Simulation summary

PbHg2TeSSe in P21 was studied in DFT (PBEsol), where its directionally averaged hole effective mass (harmonic mean) equals 1.108 mₑ, its Voigt–Reuss–Hill shear modulus equals 8.43 GPa, its E_VRH equals 22.82 GPa, its Poisson's ratio (Voigt–Reuss–Hill average) equals 0.353 and its isotropic aggregate V_P equals 2.202 km/s.
Within DFT (PBEsol), PdTe5 in P-1 is found to have a calculated bandgap energy of 0.00 eV.
In3SbSe2 in Immm (pressure: 0.5 GPa) was studied in r2SCAN+rVV10, where its D(E) averaged from about 0.2 eV below to about 0.2 eV above E_F equals 0.272 states/eV per atom.
Pb3SnS4 in Amm2 (+1.6% biaxial strain parallel to (001), zero out-of-plane strain) was studied in DD-RSH-CAM, where its calculated bandgap energy equals 1.52 eV.